tetragonal Ge2Mo11Re2 [I4/mmm, tetragonal]
functional: DFT (r2SCAN)
magnetic moment per atom: 0.0 Bohr magnetons per atom

monoclinic La3N4Ta [C2/m, monoclinic]
functional: DFT (PBEsol)
magnetic moment per atom: 0.0 Bohr magnetons per atom

trigonal N5Sb3Sc6 [P-3m1, trigonal]
functional: DFT (r2SCAN)
magnetic moment per atom: 0.0 Bohr magnetons per atom

orthorhombic BCr2O6V [Pna21, orthorhombic]
functional: DFT (r2SCAN)
magnetic moment per atom: 0.0 Bohr magnetons per atom

monoclinic CoFe2Te3Tl [P21/m, monoclinic]
functional: DFT (r2SCAN)
magnetic moment per atom: 1.0 Bohr magnetons per atom

orthorhombic AsCa2Cd2Ge2LaO12 [Ibca, orthorhombic]
functional: DFT (r2SCAN)
magnetic moment per atom: 0.0 Bohr magnetons per atom

trigonal Ge4O9Sr [P321, trigonal]
functional: hybrid DFT (HSE06)
magnetic moment per atom: 0.0 Bohr magnetons per atom

CaAu2HfO4 [P2/m]
functional: DFT (r2SCAN)
magnetic moment per atom: 0.0 Bohr magnetons per atom